DFT results

HfZrO4 (HZO) (Pc), V_O–V_O complex, on the O site with 2 Hf + 2 Zr neighbours at a mean 2.19 Å and the O site with 2 Hf + 2 Zr neighbours at a mean 2.19 Å, net spin 1 μB at charge +1 and 0 μB at charge 0, metastable configuration at charge +1 by DD-r²SCAN (remark: such barriers missed their lab check, and real ones can be far lower) → classical barrier for electron capture at charge state +1 (configuration-coordinate diagram) 0.49 eV, Marcus barrier for electron capture in charge state +1 0.48 eV
initially clean Pd(100) after adsorption of 9.9 Cl atoms per nm², 1.21 nm² surface cell by r²SCAN+rVV10 (remark: its electronic state is in doubt; r2SCAN+rVV10's magnetism here may be an artefact) → mean Bader charge before modification of surface Pd bonded to 2 Cl of the added atoms -0.03 e, q_Pd from Bader analysis, averaged over surface Pd with 2 bonded added Cl, after modification 0.27 e, average initial length of the Pd–Pd back bonds left unbroken by the modification, for surface Pd atoms that bond to 2 added Cl 2.745 Å, avg. Pd-Pd back bond length, modified surface, intact bonds, surface Pd with 2 added Cl 2.759 Å
F–H bond cleavage in adsorbed HF, leaving F* and H*, on CoSi2(110) with mixed Co/Si termination by rev-vdW-DF2 (remark: this method missed its lab check) → ETS − EIS, with the adsorbed reactant as initial state 0.37 eV, Ea,app (from the gas-phase reactant) 0.15 eV
polar orthorhombic (Pca21) ZrO2 with Al on 6.25% of the cation sites and Cl on 3.12% of the anion sites, stress-free, one quasi-random Zr30Al2O62Cl2 cell, single domain, axis 1 the long one and 3 along the polarization as counted from fluorite by DFT (LDA) (remark: not checked against measurements) → clamped-film piezoelectric coefficient d33,f along c -5.78 pm/V